Within r²SCAN, LaPd2Cd in R-3m is found to have a density of states within about 0.2 eV of the Fermi level of 0.494 states/eV per atom, a mean Fermi velocity of 5.298 10⁵ m/s, a Drude plasma energy (mean over directions) of 4.738 eV, a Drude plasma energy (in the basal plane) of 5.354 eV, a Drude plasma energy (along c) of 3.164 eV and a resistivity times mean free path, ρλ (mean over directions) of 14.46 10⁻¹⁶ Ω m².
AlNbO4 in P2/c (+2% biaxial strain in the (100) plane, other dimensions held) was studied in G0W0+BSE, where its binding energy of the lowest direct exciton equals 0.720 eV, its energy of the lowest bright exciton equals 4.341 eV and its refractive index at 589 nm with excitons equals 2.280.
BiSbSe2Te in #11 was studied in BEEF-vdW, where its electron effective mass equals 0.16 electron masses.
Al3NiTi2 in #166 was studied in PET-OMat-S (machine-learned potential) (remark: without LO-TO splitting), where its highest zone-center phonon equals 521 cm⁻¹.
Within r²SCAN, Ga5InSr4Si2 in #44 is found to have a formation energy of -0.54 eV per atom.
ScYF6 in #225 was studied in r²SCAN, where its volume equals 18.4 Å³ per atom.
Within PET-OMat-S (machine-learned potential), AlGa2PSb2 in #156 (biaxially strained by +2% in the (10-10) plane) is found to have a lowest optical phonon at the zone centre (negative if imaginary) of 44.62 cm⁻¹.
Within GGA-PBEsol, CdGaAlSTe3 in P1 is found to have a static dielectric constant of 11.4.
RbAgTe in P4/nmm was studied in HSE, where its density equals 5.323 g/cm³, its mean distance to the nearest neighbour equals 3.191 Å, its lattice constant a equals 4.941 Å, its lattice constant c equals 8.203 Å and its mean distance from the Rb site to its 9 nearest neighbours equals 3.689 Å.
Within HSE, Cu2NiNb in #99 is found to have a volume of 13.0 Å³ per atom.
GaAgO2 in #12 was studied in r²SCAN, where its lattice constant a equals 5.181 Å, its lattice constant b equals 2.990 Å, its lattice constant c equals 6.446 Å, its density equals 7.233 g/cm³, its mean distance to the nearest neighbour equals 2.024 Å and its mean distance from Ag to its 2 nearest neighbours equals 2.100 Å.
SnCs2Cl2I2 in #139 (biaxially strained by +1.6% in the (100) plane) was studied in PET-OMAD-S+D3(BJ) (machine-learned potential), where its volume equals 39.8 Å³ per atom.